{"compound": "tetragonal Au2LaGe2", "space_group": "No. 139", "system": "neutral La-site vacancy, 25-atom cell, from the pure elements", "method": "r²SCAN+SOC", "remark": "doubtful: it includes the strain energy of another functional's geometry", "defect formation enthalpy ΔH_f [eV]": 4.39}
{"compound": "C15 V2Ta", "space_group": "No. 227", "system": "Sb dopant on a Ta site, 1 in 8", "method": "r²SCAN+SOC", "average DOS within approximately ±0.4 eV of the Fermi level [states/eV per atom]": 1.116}
{"compound": "Al6PdLa2", "system": "(10-10) thin film, about 10 Å thick (on the ordered crystal's own axes), with In for the outermost Al", "method": "HSE06 hybrid DFT", "calculated bandgap energy [eV]": 0.00}
{"compound": "tetragonal AgAuZr2", "space_group": "No. 123", "system": "(110) facet, 6.5 Å film", "method": "PET-OMat-S (machine-learned potential)", "E_surf [J m⁻²]": 1.27}
{"compound": "Zr2O", "space_group": "P-3m1", "system": "C substituting for O, 1 in 9", "method": "DFT (PBEsol)", "ΔE_sub [eV]": 3.40}
{"compound": "Mg2AuSn", "space_group": "P4/mmm", "system": "(110) surface, 11.5 Å film", "method": "DFT (PBEsol)", "E_vac − E_F [eV]": 4.04}
{"compound": "NaCuZrTe3", "space_group": "Pnma", "system": "(100) surface, 14.7 Å film", "method": "MACE-MPA-0+D3(BJ) (machine-learned potential)", "E_surf [J m⁻²]": 0.40}
{"compound": "monoclinic Pb6Se5Te", "space_group": "No. 12", "system": "neutral Se-on-Pb antisite defect (site 1 of 2), 36-atom cell, from the pure elements", "method": "rVV10", "remark": "doubtful: it includes the strain energy of another functional's geometry", "defect formation enthalpy ΔH_f [eV]": 2.02}
{"compound": "Mg2Y2Cu", "space_group": "Ibam", "system": "(010) surface, 13.5 Å film", "method": "HSE06 hybrid DFT", "average DOS within approximately ±0.2 eV of the Fermi level [states/eV per atom]": 0.724}
{"compound": "tetragonal PtY5S4", "space_group": "No. 139", "system": "(100) facet, 7.8 Å film", "method": "r2SCAN meta-GGA", "E_vac − E_F [eV]": 2.97}
{"compound": "Bi2InO4F", "space_group": "C2/m", "system": "(010) surface, 8.5 Å film", "method": "HSE06 hybrid DFT", "E_vac − E_CBM [eV]": 3.46}
{"compound": "tetragonal ZnPd6Si", "space_group": "No. 139", "method": "HSE06 hybrid DFT", "average DOS within approximately ±0.2 eV of the Fermi level [states/eV per atom]": 0.334}
{"compound": "orthorhombic FeIn7P8", "space_group": "No. 42", "system": "close pair", "method": "HSE06 hybrid DFT", "calculated width of the largest electronic gap close to E_F [eV]": 0.827, "calculated energy separation between the highest filled and lowest empty states [eV]": 0.827}
{"compound": "cubic Al15Mn16As", "space_group": "No. 225", "method": "HSE06 hybrid DFT", "average DOS within approximately ±0.4 eV of the Fermi level [states/eV per atom]": 0.353, "spin polarisation in the vicinity of the Fermi level [%]": -47.31, "highest spin magnetic moment among all atomic sites [μ_B]": 3.798}
{"compound": "orthorhombic LiH2OCl", "space_group": "No. 51", "system": "S dopant on a Cl site, 1 in 8", "method": "r2SCAN meta-GGA", "ΔE_sub [eV]": 3.21}
{"compound": "monoclinic ordered Tl2S0.5Se0.5", "space_group": "No. 12", "system": "(010) facet, 8.7 Å film", "method": "HSE06 hybrid DFT", "VBM depth below vacuum [eV]": 4.09}
{"compound": "monoclinic Al3W", "space_group": "No. 12", "system": "Zr dopant on a W site (11-fold site), 6.25% Zr", "method": "DFT (PBEsol)", "average DOS within approximately ±0.4 eV of the Fermi level [states/eV per atom]": 0.257}
{"compound": "tetragonal ordered Cs0.5Li0.5I", "space_group": "No. 129", "system": "(001) facet, 10.5 Å film", "method": "r²SCAN+rVV10", "E_vac − E_CBM [eV]": 1.29}
{"compound": "RbGeH3", "space_group": "P21/m", "method": "HSE06 hybrid DFT", "VRH shear modulus G [GPa]": 6.07, "modulus of elasticity (Hill average) [GPa]": 15.19, "Voigt-Reuss-Hill Poisson ratio ν_VRH": 0.251, "polycrystalline P-wave velocity [km/s]": 2.577, "transverse sound velocity v_t of the polycrystalline aggregate [km/s]": 1.486, "elastic Debye temperature θ_D [K]": 182.6}
{"compound": "orthorhombic Al3AgAu4Ca2", "space_group": "No. 21", "system": "Cu dopant on an Au site (site 2 of 3), 1 in 12", "method": "r²SCAN+SOC", "average DOS within approximately ±0.4 eV of the Fermi level [states/eV per atom]": 0.388}
{"compound": "trigonal Mn3Ag3Na3Te5S", "space_group": "No. 157", "system": "middle pair", "method": "r²SCAN+rVV10", "remark": "not the ground state; doubtful: it includes the strain energy of another functional's geometry", "pair association energy (negative favors association) [eV]": -0.072}
{"compound": "hexagonal AlTa2Hf2C3", "space_group": "No. 194", "method": "r²SCAN+SOC", "E_form [eV per atom]": -0.89}
{"compound": "cubic CoRuMgGe", "space_group": "No. 216", "system": "neutral Ge-on-Ru antisite defect, 32-atom cell", "method": "vdW-DF3-opt2", "average DOS within approximately ±0.4 eV of the Fermi level [states/eV per atom]": 0.452}
{"compound": "Mg2BrI3", "space_group": "Pm", "method": "rVV10", "E_form [eV per atom]": -1.49}